α-cristobalite SiO2(101) slab bearing 4.9 single silanols (≡Si-OH) per square nanometer of surface, band of the Si-O stretch of O bonded to In and Si (one mode per cell) at the reacting site after the step In-O-H* + HfCl4 → In-O-HfCl3* + HCl (earlier: InMe3 binds at O-H and loses Me as CH4, then H2O replaces the grafted group's Me with OH, releasing CH4 (twice)), cell covering 1.6 square nanometres | rev-vdW-DF2 (remark: such values missed their lab check in r2SCAN+rVV10; the product may have lower forms) | ω_harm 1022 cm^-1